Relaxed structures from a DFT study of interstitial C near the interface of Al2O3 on 4H-SiC(0001)

They can include metastable forms and reference structures, such as a clean host or a free molecule. Learned potentials proposed many of the starting structures, and made any amorphous part.

A periodic cell (Al50C76H4O81Si75, charge -2), relaxed in r2SCAN:
286
Lattice="11.0974 0 0 -0.4268 11.0892 0 0.2194 0.2714 24.2736" pbc="T T T"
C 8.186 0.784 0.116
C 4.276 4.358 0.068
C 6.511 6.633 0.14
C 3.439 7.47 0.146
C 5.603 9.621 0.101
C 10.329 3.064 0.229
C 7.314 3.726 0.213
C 0.459 8.169 0.23
C 8.721 8.899 0.179
C 2.584 10.45 0.205
C 0.067 0.079 0.281
C 5.18 1.486 0.3
C 2.211 2.312 0.369
C 1.304 5.209 0.385
C 9.468 5.956 0.428
Si 4.737 6.103 0.592
Si 6.939 8.392 0.672
Si 6.489 0.239 0.792
Si 8.606 2.508 0.802
Si 5.602 3.243 0.834
Si 3.916 9.2 0.769
Si 9.011 10.663 0.841
Si 0.462 1.823 0.898
Si 7.725 5.438 0.895
Si 1.742 6.984 0.875
Si 0.885 9.876 0.88
Si 3.494 1.039 0.958
Si 2.66 4.033 1.004
Si 9.918 7.677 0.996
Si 10.715 4.723 1.067
C 4.72 6.099 2.412
C 6.958 8.451 2.555
C 3.881 9.228 2.609
C 6.476 0.278 2.714
C 8.599 2.511 2.732
C 5.602 3.257 2.744
C 9.034 10.652 2.744
C 3.472 1.042 2.808
C 0.494 1.794 2.786
C 7.725 5.469 2.783
C 1.777 6.961 2.777
C 9.876 7.693 2.845
C 0.932 9.905 2.774
C 2.636 4.031 2.853
C 10.723 4.732 2.893
Si 5.186 7.86 2.928
Si 7.313 10.127 3.348
Si 1.762 0.539 3.414
Si 9.87 1.288 3.395
Si 6.881 2.015 3.364
Si 3.913 2.781 3.433
Si 8.988 4.234 3.437
Si 5.985 5.042 3.377
Si 3.143 5.821 3.442
Si 8.114 7.206 3.404
Si 2.259 8.665 3.411
Si 10.313 9.424 3.415
Si 4.344 10.871 3.375
Si 0.933 3.508 3.466
Si 0.077 6.475 3.464
C 4.97 7.372 4.514
C 1.755 0.534 5.311
C 9.864 1.28 5.301
C 6.878 1.99 5.28
C 3.894 2.751 5.328
C 0.899 3.479 5.345
C 9 4.233 5.326
C 6.018 4.928 5.306
C 0.054 6.464 5.346
C 8.129 7.208 5.313
C 2.214 8.676 5.323
C 10.303 9.421 5.312
C 7.317 10.128 5.27
C 4.311 10.884 5.288
C 3.004 5.675 5.355
C 5.179 8.026 5.797
Si 6.452 0.262 5.903
Si 3.467 1.028 5.926
Si 0.473 1.76 5.938
Si 8.57 2.505 5.925
Si 5.611 3.235 5.935
Si 10.717 4.728 5.946
Si 7.695 5.469 5.927
Si 4.741 6.209 5.91
Si 9.852 7.693 5.933
Si 0.918 9.893 5.939
Si 9.008 10.641 5.918
Si 2.606 3.98 5.962
Si 1.783 6.938 5.955
Si 6.9 8.45 6.05
Si 3.874 9.211 6.066
C 6.441 0.272 7.812
C 3.457 1.028 7.83
C 0.476 1.761 7.833
C 8.568 2.504 7.825
C 5.604 3.238 7.836
C 10.716 4.726 7.838
C 7.729 5.476 7.824
C 9.867 7.698 7.827
C 0.905 9.896 7.841
C 9.005 10.644 7.82
C 2.611 3.973 7.856
C 4.737 6.161 7.896
C 1.765 6.941 7.852
C 6.911 8.438 7.931
C 3.855 9.201 7.951
Si 8.134 0.773 8.445
Si 5.172 1.517 8.442
Si 10.28 2.991 8.441
Si 10.716 11.121 8.445
Si 2.187 2.26 8.464
Si 7.303 3.764 8.46
Si 4.322 4.466 8.484
Si 1.335 5.212 8.467
Si 9.433 5.976 8.454
Si 6.442 6.686 8.49
Si 3.477 7.424 8.488
Si 0.48 8.164 8.467
Si 8.596 8.923 8.5
Si 5.596 9.651 8.512
Si 2.59 10.416 8.518
C 5.17 1.529 10.326
C 10.266 2.978 10.332
C 9.456 5.992 10.336
C 10.717 11.109 10.338
C 8.113 0.768 10.354
C 2.187 2.265 10.385
C 7.316 3.782 10.388
C 4.319 4.455 10.388
C 1.33 5.196 10.382
C 6.467 6.682 10.397
C 3.455 7.427 10.404
C 0.486 8.155 10.376
C 8.588 8.93 10.377
C 5.584 9.644 10.429
C 2.591 10.426 10.423
Si 0.465 1.752 10.918
Si 8.548 2.492 10.905
Si 5.616 3.248 10.944
Si 8.994 10.65 10.935
Si 6.401 0.284 11.013
Si 3.478 1.061 10.992
Si 2.616 3.987 10.973
Si 10.694 4.72 10.951
Si 4.758 6.194 10.985
Si 1.752 6.908 10.99
Si 9.865 7.709 10.993
Si 6.877 8.405 11.038
Si 3.867 9.153 10.995
Si 0.892 9.879 10.981
Si 7.79 5.521 11.056
H 0.482 1.703 12.396
O 10.604 4.668 12.539
H 4.713 6.161 12.482
O 8.425 2.439 12.574
O 5.613 3.191 12.624
O 6.919 8.263 12.641
O 0.859 9.687 12.634
O 9.069 10.743 12.573
O 6.179 0.359 12.652
O 3.628 1.166 12.675
O 2.753 4.01 12.663
O 8.043 5.656 12.701
O 1.82 6.863 12.664
O 9.76 7.877 12.656
O 3.732 9.252 12.659
Al 4.237 10.84 13.499
Al 4.01 2.918 13.578
Al 9.33 4.158 13.644
Al 8.138 7.423 13.583
Al 2.008 8.5 13.692
Al 10.17 9.451 13.707
Al 9.561 1.077 13.755
Al 6.903 2.367 13.763
Al 2.547 5.451 13.927
O 10.308 2.659 14.136
O 10.477 11.15 14.428
O 7.962 1.044 14.625
O 7.73 3.777 14.615
O 8.705 8.918 14.636
O 2.704 10.175 14.629
O 5.128 1.967 14.664
O 3.933 4.423 14.74
O 2.878 7.113 14.746
O 0.468 8.767 14.802
O 2.021 1.721 14.892
Al 1.092 11.094 14.878
Al 0.69 2.846 15.044
O 1.26 4.59 14.969
O 9.754 5.268 15.047
O 5.147 10.471 15.152
O 7.608 6.833 15.251
Al 7.932 5.152 15.738
Al 6.677 11.198 15.786
Al 0.127 5.527 15.979
Al 3.82 9.633 16.085
Al 8.13 8.399 16.23
Al 4.73 1.402 16.269
Al 4.436 4.426 16.424
Al 2.842 7.187 16.501
O 10.938 2.434 16.62
O 0.978 6.912 16.648
Al 0.365 8.636 16.622
O 0.579 10.704 16.617
O 6.224 4.41 16.767
O 4.531 8.014 16.83
O 6.391 1.397 16.905
O 2.319 8.908 16.88
O 7.359 10.028 16.895
O 3.466 11.141 17.043
O 4.045 2.808 17.144
O 9.687 8.462 17.16
O 8.887 5.103 17.316
O 3.249 5.558 17.276
Al 0.213 0.983 17.537
O 0.333 4.733 17.634
Al 6.829 2.968 17.7
Al 10.018 3.607 17.742
O 7.273 7.461 17.718
Al 1.902 10.483 17.865
O 8.51 2.663 18.077
Al 5.612 7.791 18.229
O 1.825 1.153 18.345
Al 1.863 5.201 18.411
Al 8.648 6.521 18.36
O 9.618 11.268 18.491
Al 3.265 2.151 18.585
O 0.574 9.08 18.584
Al 7.111 10.333 18.677
O 5.522 9.516 18.86
Al 9.894 9.119 18.982
O 10.611 2.652 19.214
O 2.361 3.592 19.2
O 4.601 1.21 19.441
Al 9.131 1.493 19.387
O 6.147 3.479 19.359
O 9.838 7.261 19.426
O 2.628 10.093 19.403
O 7.361 0.834 19.538
O 5.346 6.476 19.528
O 8.164 9.296 19.583
Al 4.281 10.491 19.649
O 8.132 5.533 19.75
O 1.668 6.456 19.683
Al 1.758 8.419 19.805
Al 6.468 5.14 19.941
Al 0.986 2.865 20.096
Al 5.899 2.06 20.453
O 3.409 8.176 20.482
O 10.204 9.805 20.808
Al 9.437 6.287 20.917
O 1.485 1.387 20.992
Al 4.385 6.935 21.101
O 9.606 1.221 21.187
O 0.663 4.189 21.186
Al 1.504 5.807 21.435
Al 8.576 9.213 21.374
O 4.537 10.345 21.403
Al 11.134 0.3 21.478
O 1.343 9.016 21.496
O 4.376 2.543 21.561
O 3.402 5.466 21.564
O 11.018 6.812 21.746
O 8.308 7.431 21.679
O 7.181 2.349 21.787
O 6.464 5.162 21.762
O 5.741 7.906 21.82
O 7.323 10.38 21.932
O 9.244 4.693 22.009
Al 3.015 9.357 21.964
Al 2.927 1.445 22.096
Al 8.266 0.97 22.384
Al 5.798 9.628 22.43
Al 7.646 3.968 22.529
Al 6.911 6.807 22.515
Al 3.891 4.032 22.576
Al 0.065 8.433 22.6
Al 10.84 4.207 22.75
O 2.69 10.956 22.934
O 3.453 7.97 22.974
O 9.483 9.169 23.041
O 0.39 0.428 23.125
O 2.553 2.804 23.153
O 1.241 5.253 23.221
H 5.369 1.749 23.48
H 9.735 6.275 23.614

A periodic cell (Al50C76H4O81Si75, charge -2), relaxed in r2SCAN:
286
Lattice="11.0974 0 0 -0.4268 11.0892 0 0.2194 0.2714 24.2736" pbc="T T T"
C 8.204 0.762 0.136
C 4.293 4.363 0.082
C 6.527 6.626 0.121
C 10.358 3.082 0.229
C 7.33 3.701 0.229
C 3.501 7.482 0.229
C 0.492 8.189 0.161
C 8.74 8.894 0.211
C 5.631 9.585 0.18
C 2.648 10.342 0.206
C 0.062 0.099 0.299
C 5.198 1.458 0.29
C 2.24 2.291 0.346
C 1.331 5.223 0.4
C 9.493 5.956 0.428
Si 4.771 6.099 0.608
Si 6.975 8.381 0.677
Si 6.514 0.222 0.786
Si 8.637 2.489 0.788
Si 5.612 3.211 0.807
Si 1.765 7.003 0.848
Si 0.948 9.894 0.826
Si 3.493 0.943 0.868
Si 0.484 1.83 0.884
Si 7.753 5.421 0.86
Si 3.935 9.201 0.864
Si 9.032 10.661 0.877
Si 2.672 4.012 0.985
Si 9.964 7.681 0.958
Si 10.739 4.723 1.065
C 4.779 6.089 2.483
C 7.018 8.419 2.587
C 6.487 0.267 2.733
C 8.62 2.499 2.736
C 5.612 3.224 2.738
C 3.929 9.207 2.731
C 3.485 1.019 2.78
C 0.512 1.793 2.792
C 2.651 4.024 2.848
C 7.751 5.449 2.773
C 1.799 6.964 2.779
C 9.923 7.685 2.833
C 0.934 9.899 2.768
C 9.036 10.641 2.782
C 10.742 4.729 2.9
Si 5.281 7.854 2.861
Si 6.027 4.962 3.333
Si 1.775 0.528 3.399
Si 9.888 1.282 3.397
Si 6.904 1.998 3.356
Si 3.912 2.75 3.406
Si 9.013 4.217 3.426
Si 3.133 5.802 3.423
Si 8.19 7.182 3.376
Si 2.257 8.667 3.431
Si 10.331 9.422 3.412
Si 7.326 10.126 3.36
Si 4.357 10.884 3.401
Si 0.943 3.5 3.461
Si 0.102 6.468 3.457
C 4.646 7.705 4.438
C 1.751 0.538 5.314
C 9.859 1.285 5.31
C 6.87 2.015 5.284
C 3.889 2.748 5.318
C 0.897 3.489 5.349
C 8.99 4.238 5.326
C 5.981 5.01 5.282
C 3.017 5.689 5.35
C 0.052 6.462 5.348
C 8.135 7.208 5.298
C 10.287 9.424 5.319
C 7.292 10.138 5.287
C 4.308 10.87 5.326
C 2.162 8.685 5.35
C 5.126 7.976 5.698
Si 6.441 0.285 5.923
Si 3.455 1.028 5.937
Si 0.47 1.764 5.943
Si 8.568 2.51 5.933
Si 5.593 3.259 5.917
Si 7.703 5.481 5.924
Si 9.857 7.7 5.937
Si 9.001 10.648 5.926
Si 2.6 3.972 5.958
Si 10.71 4.731 5.95
Si 4.677 6.154 6.048
Si 1.758 6.948 5.966
Si 6.913 8.452 6.013
Si 0.885 9.911 5.955
Si 3.797 9.211 6.089
C 6.435 0.288 7.822
C 3.448 1.039 7.836
C 0.467 1.768 7.839
C 8.559 2.514 7.832
C 5.597 3.262 7.823
C 10.706 4.731 7.843
C 7.719 5.483 7.823
C 9.854 7.701 7.828
C 8.993 10.652 7.826
C 2.604 3.986 7.856
C 4.734 6.188 7.92
C 1.754 6.945 7.862
C 6.884 8.437 7.894
C 0.89 9.906 7.853
C 3.85 9.204 7.951
Si 5.163 1.533 8.445
Si 8.13 0.784 8.459
Si 2.175 2.268 8.474
Si 10.271 2.997 8.452
Si 7.296 3.771 8.476
Si 4.311 4.464 8.502
Si 1.319 5.215 8.484
Si 9.427 5.982 8.465
Si 6.455 6.699 8.511
Si 3.448 7.445 8.521
Si 0.462 8.173 8.481
Si 8.581 8.931 8.495
Si 5.589 9.668 8.519
Si 2.574 10.431 8.526
Si 10.704 11.13 8.464
C 5.159 1.546 10.321
C 10.255 2.985 10.336
C 9.44 5.999 10.343
C 8.108 0.779 10.358
C 2.178 2.275 10.386
C 7.301 3.792 10.402
C 4.309 4.472 10.391
C 1.313 5.202 10.393
C 6.454 6.699 10.398
C 3.442 7.439 10.414
C 0.468 8.16 10.381
C 8.571 8.938 10.371
C 5.579 9.658 10.422
C 2.582 10.428 10.417
C 10.708 11.116 10.354
Si 0.455 1.762 10.931
Si 8.54 2.5 10.923
Si 6.396 0.304 11.013
Si 3.468 1.064 10.991
Si 5.6 3.255 10.974
Si 2.601 3.995 10.987
Si 10.673 4.723 10.968
Si 4.749 6.208 10.999
Si 1.733 6.915 11.007
Si 9.846 7.718 11.009
Si 6.867 8.422 11.05
Si 3.865 9.17 11.008
Si 0.885 9.881 10.997
Si 8.983 10.658 10.956
Si 7.774 5.535 11.076
H 0.477 1.727 12.407
H 4.716 6.173 12.491
O 6.183 0.395 12.645
O 8.42 2.434 12.581
O 5.571 3.175 12.643
O 10.558 4.659 12.55
O 6.903 8.285 12.647
O 0.869 9.677 12.638
O 9.053 10.741 12.588
O 3.609 1.151 12.658
O 2.737 4.011 12.664
O 7.998 5.695 12.707
O 1.807 6.866 12.668
O 9.735 7.888 12.662
O 3.762 9.268 12.654
Al 4.256 10.853 13.531
Al 3.934 2.864 13.621
Al 8.1 7.438 13.626
Al 9.317 4.134 13.69
Al 2.001 8.493 13.72
Al 9.56 1.056 13.793
Al 6.88 2.33 13.763
Al 10.168 9.422 13.757
Al 2.551 5.443 13.955
O 10.303 2.643 14.171
O 10.509 11.137 14.42
O 7.952 1.027 14.633
O 7.702 3.766 14.592
O 2.71 10.182 14.607
O 5.07 1.885 14.659
O 2.903 7.107 14.731
O 8.69 8.903 14.674
O 2.053 1.773 14.827
O 3.904 4.38 14.758
O 0.46 8.699 14.8
Al 1.134 11.133 14.87
O 1.235 4.612 14.952
Al 0.697 2.87 15.067
O 9.72 5.266 15.066
O 5.192 10.407 15.117
O 7.559 6.834 15.281
Al 7.835 5.137 15.749
Al 6.675 11.177 15.815
Al 0.105 5.561 15.963
Al 3.868 9.621 16.08
Al 4.7 1.414 16.311
Al 8.102 8.398 16.303
Al 4.419 4.413 16.448
Al 2.912 7.204 16.495
Al 0.409 8.62 16.634
O 0.637 10.7 16.587
O 11.021 2.449 16.654
O 6.207 4.361 16.715
O 1.038 6.887 16.663
O 4.577 8.045 16.802
O 2.344 8.903 16.839
O 6.359 1.372 16.887
O 7.396 10.05 16.938
O 3.484 11.116 17.013
O 4.03 2.806 17.195
O 3.265 5.574 17.249
O 9.72 8.458 17.152
O 8.761 5.079 17.318
Al 0.282 0.963 17.512
Al 6.854 2.924 17.648
O 0.245 4.777 17.598
Al 9.946 3.623 17.706
O 7.218 7.525 17.815
O 8.523 2.55 17.903
Al 1.954 10.472 17.866
O 1.874 1.12 18.341
Al 1.801 5.298 18.325
Al 8.532 6.467 18.401
Al 5.424 7.818 18.388
O 10.14 0.256 18.495
O 0.634 9.02 18.569
Al 3.226 2.195 18.663
Al 7.176 10.327 18.735
Al 9.985 8.953 18.978
O 5.59 9.59 18.977
O 2.271 3.678 19.106
O 10.413 2.885 19.291
O 6.219 3.378 19.317
Al 9.186 1.493 19.392
O 9.799 7.183 19.401
O 2.635 10.046 19.41
O 7.398 0.852 19.549
O 4.573 1.164 19.516
O 5.504 6.25 19.475
O 1.632 6.488 19.634
O 3.771 7.903 19.574
O 8.361 9.406 19.647
Al 1.998 8.349 19.7
O 8.2 5.403 19.79
Al 4.251 10.429 19.801
Al 0.827 3.188 20.041
Al 6.554 4.977 19.98
Al 5.979 1.984 20.416
Al 4.422 6.875 20.81
O 1.288 1.803 20.927
Al 9.414 6.236 20.93
O 10.483 9.625 21.04
O 9.664 1.011 21.13
O 0.627 4.464 21.166
Al 1.481 6.083 21.446
Al 8.62 9.219 21.439
Al 0.33 0.309 21.519
O 4.348 2.655 21.482
O 1.765 8.376 21.527
O 3.399 5.599 21.57
O 8.266 7.415 21.643
O 4.361 10.277 21.578
O 5.684 7.807 21.706
Al 2.809 1.589 21.847
O 7.228 2.274 21.8
O 6.49 5.06 21.791
O 10.893 6.821 21.788
O 1.799 11.015 21.918
O 7.24 10.279 21.975
O 9.238 4.662 22.066
Al 8.355 0.858 22.364
Al 0.078 8.477 22.426
Al 7.678 3.888 22.547
Al 3.879 4.109 22.538
Al 6.869 6.755 22.456
Al 5.661 9.479 22.495
Al 2.804 9.701 22.541
Al 10.879 4.291 22.744
O 2.583 2.804 23.142
O 3.716 8.237 23.122
O 9.445 9.129 23.1
O 11.087 0.559 23.189
O 1.277 5.324 23.238
H 5.397 1.72 23.468
H 9.768 6.287 23.615

A periodic cell (Al50C76H4O81Si75, charge -1, net moment 1 μB), relaxed in r2SCAN:
286
Lattice="11.0974 0 0 -0.4268 11.0892 0 0.2194 0.2714 24.2736" pbc="T T T"
C 8.171 0.766 0.119
C 4.263 4.356 0.096
C 5.583 9.599 0.134
C 10.316 3.048 0.22
C 7.303 3.712 0.21
C 6.483 6.618 0.178
C 3.425 7.462 0.209
C 0.434 8.164 0.22
C 8.687 8.882 0.215
C 2.575 10.432 0.244
C 0.052 0.056 0.284
C 5.167 1.466 0.297
C 2.198 2.291 0.358
C 1.287 5.197 0.376
C 9.452 5.946 0.426
Si 4.721 6.098 0.657
Si 6.902 8.374 0.727
Si 6.477 0.222 0.798
Si 8.595 2.491 0.794
Si 5.592 3.22 0.822
Si 3.912 9.177 0.838
Si 8.995 10.647 0.846
Si 0.448 1.804 0.883
Si 7.715 5.421 0.896
Si 1.71 6.977 0.868
Si 0.87 9.86 0.886
Si 3.481 1.025 0.963
Si 2.634 4.008 0.984
Si 9.9 7.666 0.996
Si 10.698 4.709 1.055
C 4.696 6.077 2.514
C 6.908 8.423 2.626
C 6.466 0.262 2.722
C 8.592 2.497 2.727
C 5.591 3.218 2.731
C 3.894 9.181 2.698
C 9.023 10.639 2.747
C 3.462 1.021 2.808
C 0.481 1.772 2.775
C 2.602 3.983 2.829
C 7.717 5.45 2.785
C 1.749 6.945 2.776
C 0.921 9.888 2.78
C 10.709 4.718 2.884
C 9.857 7.681 2.85
Si 5.159 7.793 3.098
Si 1.751 0.527 3.413
Si 9.862 1.276 3.391
Si 6.881 1.992 3.359
Si 3.899 2.755 3.423
Si 8.982 4.219 3.431
Si 5.995 4.964 3.355
Si 3.053 5.732 3.39
Si 8.101 7.194 3.416
Si 2.235 8.656 3.419
Si 10.301 9.414 3.418
Si 7.31 10.122 3.363
Si 4.338 10.867 3.396
Si 0.902 3.481 3.455
Si 0.053 6.463 3.461
C 5.056 7.391 4.758
C 1.75 0.543 5.31
C 9.878 1.304 5.297
C 6.892 1.988 5.272
C 3.88 2.769 5.314
C 0.882 3.477 5.333
C 8.997 4.243 5.318
C 6.028 4.861 5.271
C 2.968 5.642 5.299
C 0.057 6.467 5.34
C 8.131 7.22 5.324
C 2.218 8.687 5.328
C 10.306 9.429 5.313
C 7.373 10.2 5.276
C 4.302 10.976 5.297
C 5.282 8.409 5.697
Si 4.703 6.035 5.837
Si 6.466 0.287 5.908
Si 3.448 1.071 5.929
Si 0.472 1.77 5.94
Si 8.577 2.515 5.923
Si 5.613 3.196 5.918
Si 2.576 3.966 5.94
Si 10.712 4.734 5.942
Si 7.696 5.475 5.915
Si 1.783 6.947 5.941
Si 9.865 7.701 5.938
Si 0.913 9.907 5.944
Si 9.043 10.681 5.925
Si 7.008 8.545 6.056
Si 3.829 9.339 6.065
C 6.449 0.296 7.81
C 3.456 1.058 7.829
C 0.484 1.783 7.832
C 8.574 2.522 7.819
C 5.61 3.26 7.813
C 2.613 4.003 7.83
C 10.72 4.741 7.83
C 7.735 5.49 7.806
C 4.758 6.24 7.763
C 1.77 6.957 7.833
C 9.878 7.714 7.825
C 0.908 9.916 7.841
C 9.021 10.67 7.824
C 6.939 8.47 7.925
C 3.854 9.239 7.939
Si 8.145 0.794 8.447
Si 5.174 1.54 8.438
Si 10.285 3.009 8.442
Si 4.332 4.507 8.427
Si 9.441 5.994 8.448
Si 3.474 7.467 8.45
Si 2.192 2.289 8.463
Si 7.311 3.781 8.451
Si 1.335 5.233 8.459
Si 6.469 6.723 8.451
Si 0.487 8.184 8.465
Si 8.622 8.95 8.507
Si 5.606 9.679 8.507
Si 2.586 10.449 8.522
Si 10.727 11.146 8.455
C 5.175 1.558 10.317
C 10.273 2.999 10.329
C 4.332 4.503 10.331
C 9.46 6.012 10.326
C 10.73 11.135 10.344
C 8.122 0.791 10.352
C 2.199 2.297 10.377
C 7.324 3.805 10.372
C 1.333 5.22 10.369
C 6.47 6.711 10.353
C 3.467 7.452 10.364
C 0.495 8.177 10.368
C 8.602 8.954 10.376
C 5.593 9.671 10.413
C 2.597 10.452 10.42
Si 0.477 1.78 10.922
Si 8.555 2.515 10.904
Si 5.623 3.28 10.923
Si 10.696 4.74 10.949
Si 9.004 10.674 10.939
Si 6.409 0.312 11.006
Si 3.485 1.088 10.989
Si 2.629 4.021 10.95
Si 7.79 5.545 11.039
Si 4.77 6.228 10.956
Si 1.763 6.931 10.975
Si 9.874 7.728 10.993
Si 6.885 8.43 11.021
Si 3.877 9.178 10.981
Si 0.9 9.899 10.985
H 0.506 1.736 12.397
H 4.733 6.188 12.449
O 10.599 4.683 12.535
O 6.184 0.382 12.642
O 8.429 2.465 12.569
O 5.613 3.219 12.6
O 2.784 4.041 12.635
O 1.839 6.882 12.644
O 6.916 8.275 12.621
O 3.751 9.265 12.64
O 0.866 9.695 12.633
O 9.072 10.758 12.574
O 3.636 1.185 12.669
O 8.021 5.688 12.679
O 9.763 7.888 12.652
Al 4.244 10.847 13.491
Al 4.026 2.937 13.566
Al 9.342 4.144 13.648
Al 8.128 7.43 13.573
Al 2.003 8.502 13.694
Al 10.169 9.45 13.713
Al 9.568 1.072 13.769
Al 6.903 2.375 13.755
Al 2.551 5.452 13.927
O 10.32 2.653 14.135
O 10.481 11.145 14.434
O 7.965 1.049 14.621
O 7.734 3.784 14.602
O 8.696 8.924 14.631
O 2.708 10.165 14.617
O 5.144 1.984 14.652
O 3.936 4.426 14.735
O 2.874 7.11 14.74
O 0.466 8.765 14.799
O 2.028 1.711 14.896
Al 1.095 11.086 14.886
O 1.264 4.582 14.961
O 9.758 5.261 15.045
Al 0.699 2.835 15.054
O 5.147 10.484 15.145
O 7.613 6.833 15.244
Al 7.938 5.151 15.733
Al 6.684 11.198 15.786
Al 0.131 5.518 15.978
Al 3.822 9.631 16.078
Al 8.135 8.395 16.228
Al 4.736 1.398 16.253
Al 4.44 4.42 16.421
Al 2.841 7.182 16.498
O 10.942 2.414 16.625
O 0.978 6.905 16.645
Al 0.366 8.63 16.624
O 0.581 10.696 16.624
O 6.229 4.404 16.765
O 4.533 8.013 16.822
O 6.394 1.395 16.901
O 2.318 8.902 16.87
O 7.358 10.024 16.898
O 3.465 11.14 17.032
O 4.049 2.799 17.136
O 9.69 8.459 17.159
O 8.888 5.086 17.314
O 3.252 5.552 17.273
Al 0.219 0.97 17.555
O 0.34 4.718 17.631
Al 6.837 2.962 17.696
Al 10.026 3.59 17.746
O 7.278 7.452 17.716
Al 1.911 10.47 17.862
O 8.517 2.646 18.085
Al 5.617 7.781 18.216
O 1.834 1.135 18.362
Al 1.869 5.186 18.411
Al 8.644 6.5 18.359
O 9.634 11.243 18.518
Al 3.276 2.136 18.578
O 0.573 9.069 18.599
Al 7.111 10.319 18.682
O 5.526 9.495 18.872
Al 9.894 9.095 18.988
O 10.623 2.626 19.217
O 2.372 3.575 19.201
O 4.602 1.191 19.449
Al 9.136 1.475 19.394
O 6.149 3.463 19.357
O 9.828 7.246 19.425
O 2.651 10.051 19.382
O 7.362 0.819 19.545
O 5.349 6.46 19.517
O 8.167 9.29 19.596
O 1.674 6.444 19.681
Al 4.289 10.473 19.662
O 8.13 5.514 19.752
Al 1.766 8.414 19.816
Al 6.469 5.121 19.939
Al 1.002 2.839 20.098
Al 5.91 2.041 20.448
O 3.398 8.149 20.532
Al 9.43 6.277 20.919
O 10.201 9.744 20.869
O 1.495 1.36 21.009
Al 4.401 6.901 21.075
O 9.608 1.186 21.195
O 0.665 4.173 21.18
Al 1.497 5.8 21.428
Al 8.542 9.188 21.39
O 4.522 10.329 21.42
Al 11.138 0.27 21.48
O 1.351 9.031 21.508
O 4.392 2.528 21.574
O 3.405 5.454 21.573
O 11.013 6.815 21.741
O 8.288 7.403 21.693
O 7.188 2.333 21.787
O 6.452 5.144 21.767
O 5.728 7.882 21.834
O 7.293 10.36 21.947
O 9.242 4.678 22.008
Al 3.018 9.327 22.002
Al 2.949 1.417 22.104
Al 8.258 0.946 22.383
Al 7.646 3.951 22.521
Al 6.891 6.785 22.54
Al 5.773 9.603 22.456
Al 3.9 4.024 22.578
Al 0.026 8.463 22.569
Al 10.836 4.187 22.736
O 3.472 7.982 23.046
O 2.716 10.935 22.983
O 0.391 0.366 23.13
O 2.56 2.787 23.148
O 9.423 9.145 23.075
O 1.228 5.239 23.215
H 5.359 1.721 23.477
H 9.723 6.27 23.612
